DFT results

When an ordered monolayer of the phosphonic acid C11H25O4P (R-PO(OH)2 → RPO3H* + ½ H2, R = 11-hydroxyundecyl) on bare Rh(111) surface (4.02 molecules per nm², 1 per cell) is calculated with BEEF-vdW on rev-vdW-DF2 geometries (remark: this kind of calculation missed its lab check; such changes were mostly too negative), the change in work function on coating is -1.43 eV.
When an N vacancy decorated with 2 H atoms in the interfacial region of Si3N4 on the polar faces of GaN (5.1 Å into the amorphous Si3N4 from interface 1, the Ga face, (0001), of GaN against Si3N4) is calculated with HSE06 (remark: one site in one model; the passivant doesn't stay bonded at the defect; this method missed its lab check), the isotropic Si-29 hyperfine coupling of the atom with the most spin (charge state +2) is -493.3 MHz.